Calculated properties

monoclinic arsenic triselenide (space group P2₁/c, no. 14), Oᵢ / r²SCAN+rVV10 with HSE06 band edges (remark: a lower state may be missing) / (0/2-) defect level above the top of the valence band 1.39 eV / (0/2-) defect level below the bottom of the conduction band 0.61 eV